DFT results

| compound | space group | theory | remark | formation enthalpy [eV/atom] |
|---|---|---|---|---|
| orthorhombic PdCoRhV | Pmmm | r2SCAN | doubtful: it includes the strain energy of another functional's geometry | -0.21 |